Computed values

compound	symmetry	system	functional	a$_{iso}$(¹⁷O) [MHz]	¹⁷O anisotropic hfi parameter (A∥ − a)/2 [MHz]	¹⁷O quadrupolar coupling constant C$_{Q}$ [MHz]	spin-up minus spin-down electron count in the atom's Voronoi cell [electrons]
monoclinic HfO2	P21/c	N on O's site next to Sr on Hf's site, charge +2, spin 1/2, on the O site with 3 Hf at a mean 2.08 Å, about C1 symmetry, nucleus: O with 1 N at 1.38 Å and 3 Hf at 2.24 to 2.37 Å, 1.38 Å from the atom with the most spin	DD-PBE0 on HSE06 geometries	-12.9	-20.7	-11.7	0.105